Simulation summary

compound, case, method, remark, result
α-cristobalite SiO2(101) with 4.9 × 10¹⁴ OCH3 cm⁻², "etch step (*O)3Si(OCH3) + HF(g) + HF(g) → (*O)2SiF(OCH3) + *OH + HF(g) (HF breaking the Si-O back bond, with a second HF as the proton's relay), 1.63 nm² cell", HSE06-D3(BJ)//r2SCAN+rVV10, not checked against measurements; a better way to the gas may need less, E_des of the gaseous product 0.36 eV
(0001)-oriented β-Si3N4 covered by NH2 and NH species at respective areal densities of 6.0 and 6.0 per nm², "etch step (*N)2(*NH)Si(OH) + H2O(g) + H2O(g) → (*N)(*NH)Si(OH)2 + *NH + H2O(g) (H2O breaking the Si-N back bond (to *N), with a second H2O as the proton's relay), 1.50 nm² cell", HSE06-D3(BJ)//r2SCAN+rVV10 with a CCSD(T) cluster correction, not checked against measurements; a better way to the gas may need less, E_des of the gaseous product 0.31 eV
hexagonal La2O3(0001) hydroxylated to 10.0 OH/nm², "reaction O-H* + Zr(NEtMe)4 → O-Zr(NEtMe)3* + HNEtMe (first ligand exchange), 1.20 nm² cell", ωB97M-V//r2SCAN+rVV10, not checked against measurements; includes a rearrangement after desorption, ΔE_des of the gaseous product -0.17 eV
clean rutile GeO2(110) surface, "etch step *OH + *OH → *O + H2O(g) (H2O forming from OH and a neighbouring OH; once the site has reacted with 2 HCl), 1.07 nm² cell", r2SCAN+rVV10, not checked against measurements; a better way to the gas may need less; sensitive to the slab's thickness, E_des of the gaseous product 1.98 eV
adsorbate-free monoclinic ZrO2(001), "etch step *Zr + *OH + HCl(g) → *Zr-Cl + H2O(g) (HCl turning OH into H2O; once the site has reacted with 1 HCl), 1.07 nm² cell", rev-vdW-DF2//r2SCAN+rVV10, "not checked against measurements; includes a rearrangement after desorption; the reference surface relaxed to a lower form; the surface is metastable, as it has a lower form", E_des of the gaseous product 0.09 eV
otherwise bare GaN(10-10) surface with one Al in the nearest same-type top site not bonded to the site, "reaction NH3(g) + CH3* → NH2* + CH4(g) (exchange with a surface group; the molecule's H atom bonds to the surface group's C atom, and the rest of the molecule stays on the surface) at a surface Ga atom, a neighbouring N bears H, 1.32 nm² cell", r2SCAN+rVV10, not checked against measurements; includes a rearrangement after desorption, ΔE_des of the gaseous product -0.11 eV
"hydroxylated wurtzite ZnO(0001), with 5.6 bridging OH per nm²", "etch step *Zn + *OH + HI(g) → *Zn-I + H2O(g) (HI turning OH into H2O), 1.08 nm² cell", r2SCAN+rVV10, not checked against measurements; a better way to the gas may need less; the polar slab has an unscreened field, E_des of the gaseous product 1.16 eV
pristine α-Al2O3(1-102), "etch step *Al + *OH + HF(g) → *Al-F + H2O(g) (HF turning OH into H2O; once the site has reacted with 1 HF), 1.22 nm² cell", r2SCAN+rVV10, not checked against measurements; a better way to the gas may need less, E_des of the gaseous product 2.56 eV
H/Si(100)-(2×1) with one H at each end of every dimer, "reaction Si-H* + Al(acac)3 → Si-Al(acac)2* + Hacac (ligand exchange on a hydrogen-ended surface), 1.18 nm² cell", rev-vdW-DF2//r2SCAN+rVV10, not checked against measurements; includes a rearrangement after desorption, energy required to desorb the gaseous product -0.23 eV
"H-covered GaN(0001), with one Sc atom in the nearest like top site that isn't bonded to the site", "reaction H* + H* → H2(g) (recombinative desorption) at two neighbouring top atoms (Ga-H and Ga-H), H on three top atoms in four, 1.05 nm² cell", RPBE//r2SCAN+rVV10, not checked against measurements; includes a rearrangement after desorption, ΔE_des of the gaseous product -1.02 eV
"Si0.5Ge0.5(100) surface with OH on the Si atom and H on the Ge atom of every dimer, on alternating sides of the dimer row", "etch step (*Ge)2(*GeH)Si(OH) + HF(g) + H2O(g) → (*Ge)(*GeH)SiF(OH) + *GeH + H2O(g) (HF breaking the Si-Ge back bond, with H2O as the proton's relay), at the Si that starts bonded to O at 1.66, Ge at 2.39, Ge at 2.39 and Ge at 2.46 Å, whose 2.39 Å bond breaks, 1.22 nm² cell", r2SCAN+rVV10, not checked against measurements; a better way to the gas may need less; one random arrangement of the alloy, E_des of the gaseous product 0.60 eV
"GaN(0001), with three Cl for every four top Ga atoms", "ligand transfer Cl* + HCOOH → HCOO* + HCl, which hands HCOO to a top Ga atom (originally bonded to 3 N and 2 Cl), 1.05 nm² cell", rev-vdW-DF2//r2SCAN+rVV10, not checked against measurements; includes a rearrangement after desorption; other bonds change too; the polar slab has an unscreened field; the product has a lower form, energy change on desorption of the gaseous product -0.17 eV
"zinc-blende ZnS(110), with one H2S for each top Zn, a third of them split into SH and H", "etch step *Zn + *SH + HI(g) → *Zn-I + H2S(g) (HI turning SH into H2S), 1.22 nm² cell", r2SCAN+rVV10, not checked against measurements; includes a rearrangement after desorption, energy change on desorption of the gaseous product -0.46 eV
(2×1)-reconstructed Ge(100) surface with each dimer atom capped by a single H, "etch step (*Ge)2(*GeH)GeH + Br(g) → (*Ge)2(*GeH)Ge• + HBr(g) (Br• taking H), 1.28 nm² cell", HSE06-D3(BJ)//r2SCAN+rVV10 with a ωB97M-V cluster correction, not checked against measurements; the path is probably at a poor site, E_des of the gaseous product 0.22 eV
clean RuO2(110) surface, "etch step *OH + *OH → *O + H2O(g) (H2O forming from OH and a neighbouring OH; once the site has reacted with 2 HF), 1.18 nm² cell", r2SCAN+rVV10, not checked against measurements; a better way to the gas may need less; other bonds change too; r2SCAN+rVV10's magnetism here may be an artefact, energy change on desorption of the gaseous product 2.29 eV
H/4H-SiC(0001) at a coverage of one H on every surface Si site, "etch step (*C)3Si• + HF(g) → (*C)3SiF + H(g) (the dangling bond taking F from HF), 0.98 nm² cell", RPBE//r2SCAN+rVV10, not checked against measurements; includes a rearrangement after desorption; on the hexagonally stacked one of this polytype's two terraces, E_des of the gaseous product -0.35 eV
diamond(111) with every top-layer C capped by a single H, "etch step (*C)3CH + O(g) → (*C)3C• + OH(g) (O• taking H), 0.88 nm² cell", HSE06-D3(BJ)//r2SCAN+rVV10 with a CCSD(T) cluster correction, not checked against measurements; other bonds change too, energy change on desorption of the gaseous product 4.43 eV
AlN(10-10) with each surface Al terminated by one F and each surface N by one H, "etch step *AlF + *N + HF(g) + H2O(g) → *AlF-F + *N-H + H2O(g), where F is shared with Al (HF splitting its H-F bond over AlF and N, with H2O as the proton's relay), 0.93 nm² cell", r2SCAN+rVV10, not checked against measurements; a better way to the gas may need less, E_des of the gaseous product 0.73 eV
hydroxylated monoclinic HfO2(-111) surface bearing 2.3 terminal OH and 2.3 bridging OH per nm², "reaction O-SiH(NMe2)2* + H2O → O-SiH(NMe2)(OH)* + HNMe2 (co-reactant's ligand exchange; following O-H* + SiH(NMe2)3 → O-SiH(NMe2)2* + HNMe2; the grafted Si is bonded to one O of the surface), 1.31 nm² cell", HSE06-D3(BJ)//r2SCAN+rVV10, not checked against measurements; includes a rearrangement after desorption; the by-product is still bonded, energy required to desorb the gaseous product -0.22 eV
amorphous AlOF, "ligand transfer F* + BBr3 → Br* + BFBr2, which hands Br to a top Al atom (originally bonded to 4 F and 2 O), 1.39 nm² cell", r2SCAN+rVV10, not checked against measurements; includes a rearrangement after desorption; one site of one small amorphous model; the starting site has a lower form, energy change on desorption of the gaseous product -0.31 eV